First-principles data

According to r²SCAN+rVV10, a surface Zn atom (bonded to 3 F and O, and to Cl of the adsorbate; 1.4 Å below the adsorbate-free surface's top heavy atom) beside reacted SiH2Cl2 (split into ClFH2Si (with F from the slab, with no bond to the surface) and Cl (on Zn)) on fluorinated wurtzite ZnO(10-10), with 11.9 F per nm² (coverage 0.75 per nm²) (remark: the surface is metastable, as it has a lower form; other products may be lower) has a length of the shortest zinc–fluorine bond of 1.94 angstrom, a largest bonded Zn–F distance of 2.17 angstrom, a length of the Zn–O bond of 2.02 angstrom and a bond length between surface Zn and adsorbate Cl of 2.31 angstrom.